DFT results

bromellite (beryllium oxide), diffusion of interstitial argon, path: the lowest for long-range travel, charge 0
functional: PBEsol
remark: a rival form or path lies close; not checked against measurements
ΔV_m (> 0 if the migration barrier rises under compression): -0.7 Å3
biaxial strain sensitivity of the activation energy for migration, (001) plane, tension positive: -267 meV/%
lower limit over orientations of the slope of hopping barrier versus tensile strain, uniaxial loading along [100]: -147 meV/%
highest change in migration barrier per unit tensile strain over all orientations, uniaxial stress along [100]: -3 meV/%

GaN (gallium nitride), manganese on the gallium site paired with the fluorine interstitial, charge +1, spin 1, about Cs symmetry, nucleus: F with 1 Mn at 1.85 Å and 2 Ga at 2.03 Å, part of the defect, 1.85 Å from the atom with the most spin
functional: DD-PBE0 on HSE06 geometries
remark: may be spin-contaminated
isotropic ¹⁹F hyperfine coupling constant: 19.5 MHz
anisotropic hf coupling A_aniso of ¹⁹F (A∥ = A_iso + 2A_aniso): -7.33 MHz
integrated spin magnetization in the atom's Voronoi volume: -0.003 electrons

hafnon (hafnium silicate), gold on the hafnium site, μ_i = μ_i(pure element) for every species
functional: r²SCAN with HSE06 band edges
remark: not checked against measurements
midgap formation energy: 12.73 eV
most stable charge state with the Fermi level at midgap: -2 e

FeCl2 surface with (10-14) orientation, reaction Fe* + 2 Cl* + 2 CH4(g) → Fe vacancy + Fe(CH3)2(g) + 2 HCl(g) at a top Fe atom (originally bonded to 5 Cl), in-plane supercell area: 1.50 nm2
functional: HSE06-D3(BJ)//r²SCAN+rVV10
remark: r2SCAN+rVV10 missed its lab check on which materials etch; includes a rearrangement of the surface; the vacancy's form may be peculiar to r2SCAN+rVV10
energy of the overall reaction per atom removed: 7.74 eV

HCOOH on the Ru(0001) surface at a trimethylenemethane precoverage of 2.9 nm⁻², 1.02 nm² cell, tmm: trimethylenemethane
functional: r²SCAN+rVV10//rev-vdW-DF2
remark: the same calculation in rev-vdW-DF2 missed its lab check on clean surfaces
energy of adsorption (negative = exothermic): -0.87 eV
change in adsorption energy relative to the clean surface (positive = weaker binding): 0.15 eV

(110) surface of silicon with one H atop every top-layer Si atom, etch step (*Si)(*SiH)Si(OH)2 + OH(g) → Si-O-Si, with the radical bridging the two atoms whose bond has parted (OH• breaking the Si-Si chain bond; once the site has reacted with 1 H2O), in-plane supercell area: 1.25 nm2
functional: r²SCAN+rVV10
remark: this method missed its lab check on barriers; no saddle was found; semilocal DFT tends to lower or remove radicals' barriers
activation energy from the initial state: 0.00 eV

breaking of the Si-Si bond by HF in aqueous solution (SiGe modeled as the cluster SiF3-Si(SiH3)(GeH3)2), associative pathway, 3 additional explicit waters, etchant concentration 1 mol/L
functional: LC-ωPBE-D3(BJ)/SMD//B3LYP-D4
remark: this method missed its lab check; in ωB97M-V/SMD it lies below a neighboring minimum, so is no barrier from that side
first transition-state free energy with respect to infinitely separated reactants (silicon–fluorine bond formation and hydrogen transfer, 25 °C): 29.4 kJ mol⁻¹

O-vacancy defect with NH added, near the a-Al2O3/a-InGaZn4O7 heterointerface, distance from interface 1 into the amorphous Al2O3: 0.2 Å
functional: TASK
remark: one site in one model; a metastable level in HSE06; the passivant doesn't stay bonded at the defect; the same calculation in HSE06 missed its lab check
E_t − E_v (-1/-2), a-InGaZn4O7: 1.29 eV

hydroxylated α-Al2O3(1-102) substrate with 4.1 × 10¹⁴ terminal and 4.1 × 10¹⁴ bridging OH groups per cm², C atom (bonded to H and 2 C; 2.4 Å above the adsorbate-free surface's top heavy atom; one of 2 alike) of intact adsorbed pyridine, surface coverage 0.82 nm⁻²
functional: HSE06 ΔSCF on r²SCAN+rVV10 geometries
E_B(C 1s) (adsorbate-free surface E_vac = 0, calibrated to one experimental line): 290.17 eV

third transition state in the aqueous cleavage of the Si-Si bond of Si(OH)3-Si(SiH3)2GeH3 (a cluster model of SiGe) by water, 3 further explicit waters, in pure water, associative path; at this point: H transfer
functional: ωB97M-V/SMD//B3LYP-D4
IAO charge on the central Si atom: 1.92 e
partial charge on the leaving silicon from intrinsic atomic orbital analysis: -0.27 e

zinc-blende GaAs (F-43m), interstitial Ti, net spin 2 μB at charge +2 and 3 μB at charge +1
functional: r²SCAN + one-dimensional multiphonon theory with HSE06 coupling
remark: from an extrapolated curve; other routes probably dominate; depends on where the coupling is taken; such values missed their lab check badly, and real capture can be far faster
hole capture cross-section σ_p at room temperature via direct multiphonon emission, defect charge q = +1 before capture: 6e-19 cm²

the reaction Al(C2H5)I2* → Al(C2H5)I* + I* on Al-terminated D023-ZrAl3(110)
functional: harmonic transition-state theory on RPBE//rev-vdW-DF2
log₁₀ of the forward rate constant k_f (s⁻¹) at 200 °C: 11.8
log₁₀ of the forward rate constant k_f (s⁻¹) at 300 °C: 12.0
log₁₀ of the forward rate constant k_f (s⁻¹) at 400 °C: 12.1
log10 of the reverse reaction rate per site in s⁻¹ at unit coverages and 300 °C: 8.3
base-10 logarithm of the reactive sticking coefficient at 300 °C: 0.0

a single Ti adatom at an A step (with a square microfacet) of Pd(111)
functional: transition-state theory on RPBE with PBEsol's prefactor
remark: the same calculation in r2SCAN+rVV10 missed its lab check on barriers; the adatom is metastable, as it's lower once it enters or rearranges the surface; the program warned about an electronic state; the slab's magnetism may be an artefact; only a scale, as the barrier is under 3 kT
terrace diffusion hop rate per path at 25 °C: 2.6e+11 s⁻¹
terrace diffusion hop rate per path at 100 °C: 4.5e+11 s⁻¹
terrace diffusion hop rate per path at 250 °C: 8.5e+11 s⁻¹
terrace diffusion hop rate per path at 400 °C: 1.2e+12 s⁻¹

freestanding TiO2 thin film with (110) surfaces and 4 cation layers derived from the orthorhombic α-PbO2-type structure (Pbcn), top and bottom surfaces each with 3 H2O added per 35 Å², Miller indices of the 4.5 × 5.5 × 4.9 Å cell
functional: r²SCAN+rVV10
remark: not checked against measurements; some molecules are loosely bound and turn easily; sensitive to the arrangement of H
vacuum-level difference ΔE_vac between the two sides (absolute value): 0.40 eV
ionisation energy minus that of the adsorbate-free film (taken from the bulk valence band edge, mean of both sides): -0.46 eV

amorphous mixed oxide of indium, gallium and zinc in the atomic proportions 2:1:3, Zn atom (bonded to 4 O; 3.75 Å from the defect) at an O vacancy (charge 0; the missing O was bonded to 3 In and 1 Zn; nearest metals In at 1.7 Å, Zn at 1.9 Å, In at 2.5 Å, In at 2.6 Å and In at 3.2 Å)
functional: r2SCAN
remark: not checked against measurements; a learned potential made the glass; includes a lasting rearrangement of the glass; with the core hole its sign may differ
initial-state Zn 1s core-level binding energy shift relative to the Zn average in the defect-free film: 0.45 eV
ΔE_B(Zn 1s, initial state) with respect to the same site in the defect-free cell: 0.13 eV

amorphous phase of SnO2, reaction Sn-O + H2O → Sn-OH + H-O of one molecule with one Sn-O bond, a single typical 2.05 Å bond between the attacked Sn (bound to 6 O) and the leaving O (bound to 3 Sn, angles to the bond 102° and 130°)
functional: PBE0-D3(BJ) on r²SCAN+rVV10 geometries
remark: the same calculation in r2SCAN+rVV10 missed its lab check on reaction energies; a learned potential made the glass; other bonds change too; the search is unsure in glasses with a metal; the attacked bond doesn't fully break; includes a lasting rearrangement of the glass
Δ_rE relative to the infinitely separated molecule and glass, negative if exoergic: 0.21 eV

Ga-Zn-O in the amorphous phase (Ga:Zn at. ratio 1:5), O atom (bonded to 2 Ga and 1 Zn; 3.49 Å from the defect) at an O vacancy (charge +2; the missing O was bonded to 2 Ga and 1 Zn; nearest metals Ga at 2.1 Å, Zn at 2.6 Å, Zn at 3.0 Å, Ga at 3.3 Å and Zn at 3.4 Å)
functional: LAK on r²SCAN geometries
remark: such values missed their lab check; a learned potential made the glass
¹⁷O quadrupole coupling constant (C_Q): 4.97 MHz

α-quartz silica, gallium on the silicon site paired with zirconium on the silicon site, charge 0, spin 1/2, about C1 symmetry, nucleus: O with 1 Si at 1.61 Å and 1 Ga at 1.80 Å, 2.46 Å from the atom with the most spin
functional: HSE06
remark: HSE06, which gave the structure, may spread the hole too far
¹⁷O A_iso: -28.5 MHz
¹⁷O anisotropic HFCC A_aniso (A∥ = A_iso + 2A_aniso): -28.6 MHz
e²qQ/h for ¹⁷O: -3.70 MHz
η_EFG: 0.31
integrated spin magnetization in the atom's Voronoi volume: 0.164 electrons
l = 0 projected spin population in the atom's PAW sphere: 0.005 electrons

chd adsorbed on Rh(111) precovered with 1.9 (EtCp) per nm², 1.57 nm² cell, chd: 1,3-cyclohexadiene
functional: r²SCAN+rVV10//rev-vdW-DF2
remark: the same calculation in rev-vdW-DF2 missed its lab check on clean surfaces; the slab's lower magnetic state isn't used
energy of adsorption (negative = exothermic): -2.36 eV

beta-Ga2O3 (C2/m), Sb on Ga's site, charge +1, spin 1/2, on the Ga site with 6 O at a mean 2.00 Å, about Cs symmetry, nucleus: O with 2 Ga at 1.85 Å and 1 Sb at 2.07 Å, 2.07 Å from the atom with the most spin
functional: r²SCAN on HSE06 geometries
remark: this charge is never the stable one
e²qQ/h for ¹⁷O: 6.78 MHz
integrated spin magnetization in the atom's Voronoi volume: 0.090 electrons

Sn on Si's site near the interface of SiO2 on the polar faces of 4H-SiC, 1.2 Å into the amorphous SiO2 from interface 2, the C face, (000-1), of 4H-SiC against SiO2, at a site bonded to 1 C + 3 O
functional: HSE06
remark: one site in one model; its depth differs with its charge
total spin magnetic moment (q = -1): 1 μ_B
nearest-neighbor distance of the Sn atom, to O, charge state -1: 2.013 Å
IAO charge on the tin atom (q = -1): 0.95 e
max. Hirshfeld spin per atom (C, q = -1): 0.59 μ_B

amorphous In-Zn oxide (In:Zn = 1:3), O atom (bonded to 2 In and 1 Zn; to 2 In and 2 Zn without the defect; 2.66 Å from the defect) at an O vacancy (charge +2; the missing O was bonded to 1 In and 4 Zn; nearest metals Zn at 2.0 Å, Zn at 2.1 Å, Zn at 2.3 Å, In at 2.4 Å and Zn at 3.0 Å)
functional: r2SCAN
remark: not checked against measurements; a learned potential made the glass; includes a lasting rearrangement of the glass; without the cell's charged background, about 0.2 eV higher per unit of positive charge; with the core hole its sign may differ
initial-state O 1s core-level binding energy shift relative to the O average in the defect-free film: -0.04 eV
ΔE_B(O 1s, initial state) with respect to the same site in the defect-free cell: -0.27 eV

adsorbed ruthenocene on an adsorbate-free GaSb(110) surface, adsorbed without dissociation, 0.63/nm²
functional: r²SCAN+rVV10
net Bader charge of the adsorbate: -0.01 e
vacuum level shift ΔE_vac due to adsorption: -0.49 eV

PtAl2 (platinum dialuminide) (#225), CaF2 prototype, biaxial strain ε_xx = ε_yy > 0 with σ_zz = 0, z normal to (111)
functional: RPBE
remark: not checked against measurements; in r2SCAN an instability sets in before the peak
theoretical biaxial strength at the first true-stress peak: 20.1 GPa
engineering strain at the ideal biaxial strength: 18 %

B_Ge near the GeO2/Ge(001) interface, Ge side of interface 1, d = 3.6 Å
functional: TASK
remark: one site in one model; shallow levels aren't counted
thermodynamically stable charge state across the entire band gap of Ge: -1 e

HCl-induced splitting of InF2(H2O)-OIn(OH)2(H2O) (In2O3 model cluster) at its In–O bond under aqueous conditions, explicit solvation by 3 extra waters, 1 molar etchant in preassociated form, bond from metal to entering group formed first
functional: r²SCAN-D4/SMD//B3LYP-D4
remark: this method missed its lab check; includes the metal's uptake of water; the metal may hold too few waters; forms with a further bridge, which can be much lower, were left out
first transition-state free energy referenced to the reactants at infinite separation (indium–chlorine bond formation, 25 °C): -90.3 kJ mol⁻¹
relative Gibbs energy ΔG of the intermediate (bond uncleaved, incoming non-water group bound to the metal, 25 °C, separated reactants as zero): -137.2 kJ mol⁻¹
G_rel(TS2) at 25 °C (In–O bond rupture, isolated reactants = 0): -102.5 kJ mol⁻¹
ΔG of the product complex vs. separated reactants (25 °C): -112.4 kJ mol⁻¹

bulk BAs (F-43m) in which Mg substitutes for 6.25% of the B (N_Mg = 2.3×10²¹ cm⁻³), neutral dopants on a regular lattice, r2SCAN cell of the dopant-free crystal, SOC off
functional: HSE06 on r²SCAN geometries
remark: not checked against measurements; the Fermi level is uncertain
E_V − E_F: 0.486 eV
conduction band minimum relative to the Fermi level: 1.958 eV

ScAl (#221), freestanding 0.84-nm-thick (100)-oriented thin film, 5 atomic layers, symmetric Al termination
functional: RPBE on rescaled r²SCAN geometries
remark: not checked against measurements
energy per atom relative to the bulk crystal at 0 K (excess atoms referenced to Al metal): 0.302 eV atom⁻¹
excess energy per unit nominal surface area at 0 K with metallic aluminum as the reference for surplus atoms: 1.04 J/m²

B diffusion along the Ru(0001)/Ti-terminated TiN(111) coincidence interface, 16:13 supercell match, relative rotation 13.9°, with the strain (0.3% and 0.3%) applied to TiN
functional: PBEsol
remark: the same calculation in r2SCAN missed its lab check; an idealized interface
E_m of interstitial B along [2-1-10]: 2.07 eV
E_m of interstitial B along [01-10]: 2.07 eV

monoclinic hafnia, titanium on the hafnium site paired with the nitrogen interstitial, charge +2, spin 1/2, about C1 symmetry, nucleus: Hf with 7 O at 2.03 to 2.29 Å and 1 N at 2.93 Å, 2.93 Å from the atom with the most spin
functional: PBEsol on HSE06 geometries
remark: the isotropic part lacks core polarization
A_iso(¹⁷⁷Hf): 25.1 MHz
¹⁷⁷Hf dipolar HFC A_dip (A∥ = A_iso + 2A_dip): 1.79 MHz

AlN (aluminum nitride), gallium on the aluminum site paired with hafnium on the aluminum site, charge 0, spin 1/2, about C1 symmetry, nucleus: Al with 4 N at 1.90 to 1.92 Å, 2.98 Å from the atom with the most spin
functional: PBEsol on HSE06 geometries
²⁷Al quadrupolar coupling constant: -1.80 MHz
integrated spin magnetization in the atom's Voronoi volume: 0.106 electrons

β-Si3N4(0001) (NH2: 6.0 nm⁻², NH: 6.0 nm⁻²), band of the antisymmetric Si-N stretch of NH bonded to two Si (one mode per cell) at the reacting site after the step N-H* + MoCl5 → N-MoCl4* + HCl, slab model with a cell area of 1.5 nm²
functional: PBEsol
remark: other bonds also changed, which the equation doesn't show; the product may have lower forms
average length of the stretching bonds: 1.717 Å